adsorption structure of NH on bare, non-hydroxylated α-Al$_{2}$O$_{3}$(0001) (coverage 0.73 × 10¹⁴ cm⁻², molecular state) was studied in r²SCAN+rVV10, where its E$_{def}$(surface) equals 0.73 eV, its adsorbate contribution to the deformation energy equals 0.01 eV, its interaction energy between the distorted adsorbate and distorted surface equals -2.38 eV, its nonlocal dispersion contribution to the adsorption energy equals -0.12 eV, its ΔZPVE upon adsorption equals 0.21 eV and its highest harmonic vibrational frequency of the adsorbate equals 3417 cm-1.
An O atom (bonded to 1 Ga and 3 Zn at 1.88 to 2.04 Å) in amorphous In-Ga-Zn-O (In:Ga:Zn = 5:1:3) (defect-free, melt-quenched sample 2) was studied in r2SCAN meta-GGA (remark: such values missed their lab check; a learned potential made the glass), where its electric quadrupole coupling constant C_Q of the O-17 nucleus equals -1.59 MHz and its asymmetry η$_{Q}$ of the quadrupole coupling tensor equals 0.69.